Ta<sub>2</sub>NbCl<sub>7</sub> in I4/m by r2SCAN+rVV10 -> volume 22.2 Å³/atom
ZnSc2Al2O7 in R3m, (11-20) surface by r²SCAN -> IP 5.84 eV
LiBa<sub>2</sub>P in P6<sub>3</sub>/mmc by BEEF-vdW -> maximum magnetic moment on an individual atom 0.06 μB, magnetisation μ<sub>0M</sub> 0.04 T, abs(P(E<sub>F</sub>)) 40 %
dimerized HS–Si(O)–S–Si–Cl surface by VASP (PBE, initial state) -> right-atom Si 2p core level shift 0.98 eV